monoclinic Sn4SiGe3 (Cm)
functional: SOGGA
remark: without LO-TO splitting
highest optical phonon frequency at Γ: 356 1/cm

rhombohedral Pd3Ca2Si (R-3m), +1% biaxial strain parallel to (11-20)
functional: PET-OMat-S (machine-learned potential)
remark: without LO-TO splitting
highest optical phonon frequency at Γ: 248 1/cm

trigonal Zn3CdMg2S6 (P3m1)
functional: r2SCAN
remark: without LO-TO splitting
highest optical phonon frequency at Γ: 411 1/cm

Cd5SSe3Te (R3m), at 8 GPa
functional: PBEsol
remark: without LO-TO splitting
highest optical phonon frequency at Γ: 316 1/cm

tetragonal ZnCu2Sc3 (P4/mmm), +0.5% uniaxial strain parallel to [110]
functional: HSE06
remark: without LO-TO splitting
highest optical phonon frequency at Γ: 237 1/cm

tetragonal NbTiO4 (I-4m2), -2% uniaxial strain parallel to [001]
functional: r2SCAN
remark: without LO-TO splitting
highest optical phonon frequency at Γ: 612 1/cm

tetragonal Al4Ta2Hf (I4/mmm)
functional: HSE06
remark: without LO-TO splitting
highest optical phonon frequency at Γ: 442 1/cm

tetragonal Al2Ag2La (I4/mmm), +1.5% biaxial strain parallel to (110)
functional: PBEsol
remark: without LO-TO splitting
highest optical phonon frequency at Γ: 327 1/cm

tetragonal Co2PtSc (P4/mmm), at p = 10 GPa
functional: PBEsol
remark: doubtful: it relaxed to a cell whose proportions differ from the given one's by over 8%; without LO-TO splitting
highest optical phonon frequency at Γ: 310 1/cm

trigonal ThK2Sb2 (P-3m1)
functional: r2SCAN
remark: without LO-TO splitting
highest optical phonon frequency at Γ: 144 1/cm

TaMoN2 (Pmn21)
functional: PET-MAD-S 1.6 (machine-learned potential)
remark: without LO-TO splitting
highest optical phonon frequency at Γ: 723 1/cm

InGa4PAs4 (R3m), at 1 GPa
functional: PBEsol
remark: without LO-TO splitting
highest optical phonon frequency at Γ: 359 1/cm